Computed values

compound; system; method; remark; (0/-2) charge transition level above the VBM of amorphous ZrO2 [eV]
interstitial O near the interface of amorphous ZrO2 on amorphous Al2O3; 5.5 Å into the amorphous Al2O3 from interface 1, bonded to 2 Al + 1 O at charge 0, bonded to 4 Al at charge -2; HISS; "one site in one model; includes a wider rearrangement of the stack; not converged with the cell's size; the same calculation in HSE06 missed its lab check"; 2.33